Computed values

Q: What does r2SCAN meta-GGA give for HfTiAl in P63/mmc?
A: The density of states at the Fermi level with spin-orbit coupling is 0.86 per eV per atom and the cohesive energy including spin-orbit coupling is 5.10 eV/atom.

Task: estimate the r2SCAN meta-GGA result for Ir2Rh4Fe3 in #12.
Answer: density of states at the Fermi level with spin-orbit coupling 0.95 per eV per atom and cohesive energy including spin-orbit coupling 5.38 eV/atom

Task: estimate the r2SCAN meta-GGA result for Sn4PtRh3Sr2 in #115.
Answer: density of states at the Fermi level with spin-orbit coupling 0.72 per eV per atom

Q: What does r2SCAN meta-GGA give for SnZnCa2 in #225?
A: The density of states at the Fermi level with spin-orbit coupling is 0.17 per eV per atom.

Q: What does r²SCAN+rVV10 give for NpU2K2S6 in #12?
A: The density of states at the Fermi level with spin-orbit coupling is 0.22 per eV per atom.

Task: estimate the r2SCAN meta-GGA result for IrScTe in #216.
Answer: density of states at the Fermi level with spin-orbit coupling 0.00 per eV per atom

Q: What does r2SCAN meta-GGA give for GaAuV in #129?
A: The density of states at the Fermi level with spin-orbit coupling is 0.57 per eV per atom.

Task: estimate the r2SCAN meta-GGA result for Y2Pt2Sn in Cmmm.
Answer: density of states at the Fermi level with spin-orbit coupling 0.53 per eV per atom